| Formula | System | Method | Remark | ⁶⁹Ga isotropic hyperfine coupling [MHz] | b(⁶⁹Ga) (axial hf term, A∥ = a + 2b) [MHz] |
|---|---|---|---|---|---|
| gallium mononitride | lithium-germanium pair (Li$_{\mathrm{Ga}}$–Ge$_{\mathrm{Ga}}$), charge +1, spin 1, about C1 symmetry, nucleus: Ga with 4 N at 1.93 to 1.95 Å, 1.95 Å from the atom with the most spin | DD-PBE0 on HSE06 geometries | the isotropic part lacks core polarization | -48.2 | -0.76 |